Calculated properties

With MACE-MPA-0 (machine-learned potential), we obtain for ScBAs2 (Cm, no. 8) (remark: without LO-TO splitting) a highest optical phonon frequency at Γ of 810 cm⁻¹.
With PBE, we obtain for Sc2GaN3 (I4/mmm, no. 139) (using the Sc2AlN3 cell parameters) a mean nearest-neighbour distance of 2.141 angstrom and a mean bond length between the Ga site and its 6 nearest neighbours of 2.190 angstrom.
Calculations on CuCr2O4 (copper chromite) (Fd-3m, no. 227) with HSEsol yield a total magnetic moment per atom of 0.71 μB per atom. In experiments on CuCr2O4 (spinel), the saturation moment per atom is 0.0729 μB.
Calculations on TiN (titanium nitride) (+2% [001] uniaxial strain) with r2SCAN+D3(BJ)-ATM yield a wavenumber of the lowest-lying optical phonon at the Brillouin zone centre (negative if imaginary) of 471.7 cm⁻¹.
Calculations on B3PAsSb (P3m1, no. 156) with PBE0@PBE yield a calculated band gap of 1.79 eV.
With MACE-MPA-0 (machine-learned potential), we obtain for PtPbSTe (R3m, no. 160) a volume of 24.3 A^3/atom.
With PBEsol, we obtain for tapiolite iron(II) tantalate (ferromagnetic) an E_f of -2.44 eV/atom.
Calculations on LaGdO2S (P3m1, no. 156) with PBE yield a total magnetic moment per atom of 1.40 μB per atom.
With HSE06, we obtain for K6MnO4 (P6_3mc, no. 186) (ferromagnetic) a total magnetic moment per atom of 0.45 μB per atom.
With PBEsol, we obtain for PtInTl (F-43m, no. 216) a wavenumber of the lowest-lying optical phonon at the Brillouin zone centre (negative if imaginary) of 109.0 cm⁻¹.
Calculations on PbFBr (P4/nmm, no. 129) with PBE yield a calculated minimum vertical band gap of 2.223 eV.
With PBE, we obtain for ordered ZnS0.8Se0.2 (R3m, no. 160) an E_f of -0.78 eV/atom.